{"formula": "S-site-doped 2H-WS2 (P63/mmc) with an atomic ratio P/(S + P) of 1% (3.7×10²⁰ cm⁻³)", "case": "layered bulk, neutral dopants in a periodic supercell, undoped r2SCAN+rVV10 lattice parameters, without SOC", "xc": "LAK on r²SCAN+rVV10 geometries", "remark": "not checked against measurements", "number of free holes per dopant": 1}
{"formula": "B-doped Si (Fd-3m, 3.9×10²⁰ cm⁻³, 0.781 at.% substitutional B)", "case": "periodic charge-neutral doping, pristine r2SCAN lattice constants, SOC not included", "xc": "TASK on r²SCAN geometries", "remark": "not checked against measurements", "number of free holes per dopant": 1}